{"compound": "gas-phase ion-pair formation e⁻ + MgCp(SiH3) → MgCp⁺ + SiH3⁻ + e⁻", "method": "r2SCAN-D4//ωB97X-D3(BJ)", "remark": "not checked against measurements", "minimum energy thermochemically required for the reaction at 0 K [eV]": 7.78}
{"compound": "silicon", "system": "complex of Bi at a substitutional site and Te at a substitutional site, charge 0, spin 1/2, about C3v symmetry, nucleus: Si with 4 Si at 2.34 to 2.36 Å, 5.74 Å from the atom with the most spin, mean of 3 alike", "method": "HSE06", "remark": "probably depends on the cell's size; the isotropic part lacks core polarization", "isotropic HFCC of ²⁹Si [MHz]": -21.6, "axial component b of the ²⁹Si hyperfine tensor (A∥ = a + 2b) [MHz]": -0.34}